We ran HISS on the (110) surface of PaO2 (Fm-3m) (3.8 Å film) (remark: doubtful: it includes the strain energy of another functional's geometry) and found that its specific surface energy is 1.12 J/m².
We ran DFT (PBEsol) on the (110) surface plane of Au$_8$Mg$_2$Pd (C2/m) (slab thickness = 3.9 Å) and found that its specific surface energy is 1.33 J/m².
When TiTe (P4/nmm) is calculated with rVV10, the ΔE$_f$ is -0.60 eV per atom.
We ran HSE06 hybrid DFT on a Te atom occupying a Se lattice site (Te$_\text{Se}$) (site 2 of 2) in CdCu$_2$SSe$_3$Sn (Cm) (1/12 substitution) and found that its substitution energy is 0.47 eV.
When güggenite (Cu$_2$MgO$_3$) is calculated with r²SCAN+rVV10, the density of electronic states g(E) within roughly 0.4 eV on either side of the Fermi level is 0.339 states/eV per atom.
When a sheet of ordered MoSe$_{1.75}$S$_{0.25}$ (R3m) (1L) is calculated with HSEsol, the calculated electronic band gap is 2.02 eV.
When a sheet of Y₂O₂BrI (#99) (2-layer-thick film) is calculated with r²SCAN+D3(BJ)-ATM, the VBM depth below vacuum is 6.51 eV.
When a Sn atom occupying a P lattice site (Sn$_\text{P}$) (site 1 of 4) in ordered GaP$_{0.5}$As$_{0.5}$ (Pm) (1/8 substitution) is calculated with MS-PBEl (remark: doubtful), the total magnetic moment per cell is 0.333 μ_B and the largest atomic spin magnetic moment is 0.080 μ_B.